* monoclinic manganese rhodium selenide (MnRh2Se4) (space group C2/m, #12): r²SCAN+rVV10 density 7.04 g/cm³, energy above competing phases 29 meV/atom, cohesive energy 4.31 eV/atom